Computed values

hexagonal NbPtCu(11-20) surface (P-6m2, no. 187), 10.8 Å thin film
functional: BEEF-vdW
remark: doubtful: it includes the strain energy of another functional's geometry
specific surface energy: 2.2 J/m²

cubic VCr(111) surface (Fd-3m, no. 227), 16.6 Å thin film
functional: r²SCAN
specific surface energy: 3.4 J/m²

monoclinic SrLaAgSe3(001) surface (P21/m, no. 11), 9.7 Å thin film
functional: r²SCAN
remark: doubtful: it includes the strain energy of another functional's geometry
specific surface energy: 0.4 J/m²

NbCrN (P4/nmm), (101) surface, 11.1 Å film
functional: MACE-MPA-0 (machine-learned potential)
specific surface energy: 2.7 J/m²